B$_{2}$NP, isolated sheet, cell parameters taken from B$_{2}$NAs by r2SCAN meta-GGA → electron affinity 3.66 eV
Sn$_{3}$S$_{4}$Se$_{2}$, isolated sheet, +0.75% in-plane biaxial strain by GGA-PBEsol → electron affinity 5.26 eV